{"formula": "ScPd6Pb2", "sg": "P-62m, no. 189", "xc": "PET-MAD-S 1.6 (machine-learned potential)", "shear modulus (VRH average) [GPa]": 27.78, "VRH Young's modulus [GPa]": 76.90, "single-crystal elastic constant C11 [GPa]": 161.7, "single-crystal elastic constant C12 [GPa]": 99.62, "single-crystal elastic constant C13 [GPa]": 91.52, "single-crystal elastic constant C33 [GPa]": 123.0}
{"formula": "CoSnO3", "sg": "R-3, no. 148", "case": "-2% uniaxial strain along [0001]", "xc": "rigid-ion Morse (force field)", "average volume per atom [Å^3/atom]": 11.4}
{"formula": "C2N4O4Se3", "sg": "C2/c, no. 15", "xc": "r2SCAN+D3(BJ)", "average volume per atom [Å^3/atom]": 16.0}
{"formula": "Nb2CSe2", "sg": "R-3m, no. 166", "xc": "r2SCAN+rVV10", "DOS near EF (about ±0.2 eV) [states/eV per atom]": 0.210}
{"formula": "Au2NbSe", "sg": "R-3m, no. 166", "xc": "vdW-DF3-opt2", "DOS near EF (about ±0.2 eV) [states/eV per atom]": 0.676, "average vF [10⁵ m/s]": 3.779}
{"formula": "Ruddlesden-Popper Ba2SnO4", "sg": "I4/mmm, no. 139", "case": "+1% uniaxial strain along [110]", "xc": "r²SCAN", "electron effective mass [m0]": 0.40}
{"formula": "Au2InBi3", "sg": "Amm2, no. 38", "xc": "r²SCAN", "E_form [eV/atom]": 0.08}
{"formula": "Y8CoAg2", "sg": "C2/m, no. 12", "case": "-0.75% uniaxial strain along [001]", "xc": "r²SCAN", "DOS near EF (about ±0.4 eV) [states/eV per atom]": 0.873, "strain energy per atom [meV atom⁻¹]": 0.282, "axial stress under uniaxial loading (tensile positive) [GPa]": -0.440}